DFT results

crystal	space group	case	theory	remark	computed bandgap energy [eV]
SnS	-	2D sheet	DFT-LDA	doubtful: the k-points may have missed a band edge, or a crossing of bands	1.3
CuCdZn2O4	Pm	-	optB88-vdW	-	0.0